Computed values

A15 V₃Ge by TPSS -> mean density of states in a window of roughly ±0.2 eV centred on E_F 1.461 states/eV per atom
rock-salt ZrC (#225) by DFT-LDA -> mean density of states in a window of roughly ±0.2 eV centred on E_F 0.150 states/eV per atom, average v_F 5.637 10⁵ m/s
HfNbCN (#109), using the TiNbCN cell parameters by GGA-PBEsol -> mean density of states in a window of roughly ±0.2 eV centred on E_F 0.278 states/eV per atom
CaPt₅ (#191) by PW91 -> mean density of states in a window of roughly ±0.2 eV centred on E_F 0.609 states/eV per atom
SrAlGe (#187) by r2SCAN+rVV10 -> mean density of states in a window of roughly ±0.2 eV centred on E_F 0.371 states/eV per atom, average v_F 6.310 10⁵ m/s, intraband plasma frequency ω_p (isotropic average) 4.104 eV, ab-plane unscreened plasma frequency 4.418 eV, c-axis Drude plasma frequency 3.388 eV, mean ρ_0 × λ over crystal directions 19.65 10⁻¹⁶ Ω m²
CuAl2-type AgIn₂, biaxially strained by +1% in the (001) plane, cell otherwise fixed by GGA-PBEsol -> mean density of states in a window of roughly ±0.2 eV centred on E_F 0.407 states/eV per atom, intraband plasma frequency ω_p (isotropic average) 8.023 eV, ab-plane unscreened plasma frequency 8.122 eV, c-axis Drude plasma frequency 7.821 eV, mean ρ_0 × λ over crystal directions 9.559 10⁻¹⁶ Ω m², (ρλ)_ab 9.496 10⁻¹⁶ Ω m²
NaZnSb (P4/nmm) by GGA-PBE -> mean density of states in a window of roughly ±0.2 eV centred on E_F 0.101 states/eV per atom
NbTiN2 (P4/nmm) by GGA-PBEsol -> mean density of states in a window of roughly ±0.2 eV centred on E_F 0.434 states/eV per atom, Voigt–Reuss–Hill shear modulus 177.1 GPa, aggregate Young's modulus Y (VRH) 447.9 GPa, C11 553.4 GPa, C12 263.9 GPa, C13 136.3 GPa
Li₂PtIn (#216) by revTPSS -> mean density of states in a window of roughly ±0.2 eV centred on E_F 0.344 states/eV per atom, average v_F 9.112 10⁵ m/s
BaAu2 (P6/mmm), -1% biaxial strain in the (10-10) plane by r2SCAN meta-GGA -> mean density of states in a window of roughly ±0.2 eV centred on E_F 0.317 states/eV per atom, average v_F 6.302 10⁵ m/s, intraband plasma frequency ω_p (isotropic average) 4.156 eV, mean ρ_0 × λ over crystal directions 24.71 10⁻¹⁶ Ω m², strain energy 1.029 meV per atom, avg. in-plane stress (+ = tension) -0.591 GPa
ZrVC2 (P4/mmm), on the lattice of TiVC2 by GGA-PBEsol -> mean density of states in a window of roughly ±0.2 eV centred on E_F 0.373 states/eV per atom, average v_F 4.679 10⁵ m/s
Hf₂CN (#123) by GGA-PBEsol -> mean density of states in a window of roughly ±0.2 eV centred on E_F 0.216 states/eV per atom, average v_F 9.120 10⁵ m/s, Voigt–Reuss–Hill shear modulus 207.7 GPa, aggregate Young's modulus Y (VRH) 497.8 GPa, C11 542.9 GPa, C12 174.2 GPa
ScAg₂Ga (#225) by r2SCAN meta-GGA -> mean density of states in a window of roughly ±0.2 eV centred on E_F 0.345 states/eV per atom, average v_F 6.658 10⁵ m/s
MnP-type NiSi (Pnma) by r2SCAN meta-GGA -> mean density of states in a window of roughly ±0.2 eV centred on E_F 0.264 states/eV per atom
TaNbWC3 (I4mm) by GGA-PBEsol -> mean density of states in a window of roughly ±0.2 eV centred on E_F 0.385 states/eV per atom
VTaSi2 (P-6m2) by GGA-PBE (remark: doubtful) -> mean density of states in a window of roughly ±0.2 eV centred on E_F 0.832 states/eV per atom, spin polarisation near the Fermi level 21.98 %, largest local magnetic moment (spin contribution) 0.762 Bohr magnetons
AlB2-type TiB₂ (#191), under biaxial strain of -3% in the (0001) plane by GGA-PBE -> mean density of states in a window of roughly ±0.2 eV centred on E_F 0.118 states/eV per atom
Ag₃Au (#225) by SCAN -> mean density of states in a window of roughly ±0.2 eV centred on E_F 0.262 states/eV per atom, average v_F 12.99 10⁵ m/s
MoWN₂ (#187) by GGA-PBE -> mean density of states in a window of roughly ±0.2 eV centred on E_F 0.546 states/eV per atom, average v_F 6.067 10⁵ m/s
InCu₂Sb (#187) by vdW-DF-cx -> mean density of states in a window of roughly ±0.2 eV centred on E_F 0.311 states/eV per atom, average v_F 10.02 10⁵ m/s
MoW₂ (#164) by DFT-LDA -> mean density of states in a window of roughly ±0.2 eV centred on E_F 0.509 states/eV per atom, average v_F 7.838 10⁵ m/s
TiNbAl₂ (#119) by GGA-PBE -> mean density of states in a window of roughly ±0.2 eV centred on E_F 0.694 states/eV per atom, average v_F 3.234 10⁵ m/s
NaCl-type LaP, +0.75% strain applied along the [001] axis by GGA-PBEsol -> mean density of states in a window of roughly ±0.2 eV centred on E_F 0.110 states/eV per atom, strain energy 0.774 meV per atom, uniaxial stress (+ tensile, − compressive) 1.239 GPa
B2 LiHg by MS2 -> mean density of states in a window of roughly ±0.2 eV centred on E_F 0.290 states/eV per atom, average v_F 12.08 10⁵ m/s